Calculated properties

Compound, Symmetry, System, Method, Calculated bandgap energy [eV]
Sb4SeTe5, Imm2, -, r²SCAN-L, 0.0
AgCu, R-3m, +1.5% uniaxial strain along [0001], SCAN+rVV10, 0.0
SrSc2HfO6, P4/mmm, -, PBEsol, 1.7
C20H8N2S4, P21/c, -, DD-RSH-CAM, 3.6